When Hf on In's site next to interstitial O in InGaZnO4 [P2/m] (Ga and Zn ordered in rows, charge +2, spin 1/2, on the In site with 6 O at a mean 2.19 Å, about Cs symmetry) is calculated with PBEsol on HSE06 geometries, the net spin magnetization summed over all Ga sites is 0.00 electrons, the net spin magnetization summed over all Hf sites is -0.01 electrons, the net spin magnetization summed over all In sites is 0.02 electrons, the net spin magnetization summed over all O sites is 0.98 electrons and the net spin magnetization summed over all Zn sites is 0.01 electrons.